Simulation summary

We ran r²SCAN+rVV10 on a short-circuited Mo(110)/HfO₂(001)/Mo(110) capacitor with a polar Pca2_1 film (10 cation planes thick, bcc Mo strained to fit the film, abrupt single-domain model, polarization counted from cubic fluorite) (remark: not checked against measurements) and found that its out-of-plane electric field in the film (negative if it opposes the polarization) is 2.0 MV/cm.
We ran PBEsol on r²SCAN+rVV10 geometries on a shorted capacitor of polar (Pca21) Hf0.5Zr0.5O2 (001) between W(110) electrodes (8 cation planes thick, ordered alloy, bcc W strained to fit the film, abrupt single-domain model, polarization counted from cubic fluorite, with Mg in place of all the outermost cations and 1 O removed for each outermost cation at its top interface, polarized away from the top interface) (remark: not checked against measurements; the film became distorted at an interface) and found that its out-of-plane electric field in the film (negative if it opposes the polarization) is -4.2 MV/cm.
When a zero-bias junction of w-Ga₀.₆₇Sc₀.₃₃N(0001) with C-terminated TaC(111) on both sides (8 cation planes thick, ordered alloy with zigzag chains of the rarer cation, rock-salt TaC strained to fit the film, abrupt single-domain model) is calculated with PBEsol on r²SCAN+rVV10 geometries (remark: not checked against measurements), the out-of-plane electric field in the film (negative if it opposes the polarization) is 1.6 MV/cm.